| Formula | Symmetry | Case | Functional | Result |
|---|---|---|---|---|
| rhombohedral Co3PdSi4 | R3 | -2% (10-10) biaxial strain | PBEsol | DOS near E_F (about ±0.2 eV) 0.409 states/eV per atom; strain energy 11.08 meV/atom; mean in-plane stress (negative in compression) -7.892 GPa |
| monoclinic GeSiO4 | C2 | +4.5% (001) biaxial strain | PBE | calculated bandgap energy 4.08 eV |